{"compound": "diamond cubic Si", "space_group": "Fd-3m", "system": "Ca(i), charge +1, spin 1/2, about C3v symmetry, nucleus: Si with 4 Si at 2.35 to 2.36 Å, 4.56 Å from the atom with the most spin, mean of 3 alike", "method": "DD-PBE0 on HSE06 geometries", "remark": "probably depends on the cell's size; the isotropic part lacks core polarization", "²⁹Si isotropic hyperfine coupling constant [MHz]": -32.5, "²⁹Si anisotropic HFCC A_aniso (A∥ = A_iso + 2A_aniso) [MHz]": 0.14}
{"compound": "quartz (SiO2)", "space_group": "P3_221", "system": "H(i)–v(Si) center, charge 0, spin 1/2, about C1 symmetry, nucleus: Si with 4 O at 1.59 to 1.71 Å, 2.46 Å from the atom with the most spin", "method": "r²SCAN on HSE06 geometries", "remark": "the isotropic part lacks core polarization", "²⁹Si isotropic hyperfine coupling constant [MHz]": 12.1, "²⁹Si anisotropic HFCC A_aniso (A∥ = A_iso + 2A_aniso) [MHz]": 0.62}
{"compound": "4H-SiC", "system": "C(i)–B(Si) center, 4H polytype, charge 0, spin 1/2, on the hexagonal site of Si, about Cs symmetry, nucleus: Si with 4 C at 1.86 to 1.89 Å, 2.65 Å from the atom with the most spin, mean of 2 alike", "method": "DD-PBE0 on HSE06 geometries", "remark": "the isotropic part lacks core polarization", "²⁹Si isotropic hyperfine coupling constant [MHz]": -72.2, "²⁹Si anisotropic HFCC A_aniso (A∥ = A_iso + 2A_aniso) [MHz]": -3.35}
{"compound": "beta-Si3N4", "space_group": "P63/m", "system": "Si on N's site next to a vacancy of N, charge -3, spin 1/2, on the N site with 3 Si at a mean 1.74 Å and the N site with 3 Si at a mean 1.74 Å, about C1 symmetry, nucleus: Si with 2 N at 1.79 to 1.83 Å and 2 Si at 2.18 to 2.34 Å, 2.34 Å from the atom with the most spin", "method": "r²SCAN on HSE06 geometries", "remark": "the isotropic part lacks core polarization", "²⁹Si isotropic hyperfine coupling constant [MHz]": -81.1, "²⁹Si anisotropic HFCC A_aniso (A∥ = A_iso + 2A_aniso) [MHz]": -13.3}